{"formula": "CdMg2ZnS4", "sg": "P3m1", "case": "20% unlike-species pairs, P3m1 ordering", "xc": "r2SCAN", "cell volume per atom [Å3/atom]": 22.5}
{"formula": "Ga5In3N7As", "sg": "P3m1", "xc": "r2SCAN", "theoretical band gap Eg [eV]": 0.00}